First-principles data

Crystal	Symmetry	Method	Calculated density [g/cc]	Average nearest-neighbor distance [Å]	Unit-cell edge length a [Å]	Unit-cell parameter c [Å]	Average distance from the Hg site to its 4 nearest neighbors [Å]
trigonal Be4Hg2Se3Te3	P3m1, #156	HSE06	6.213	2.387	4.022	20.16	2.684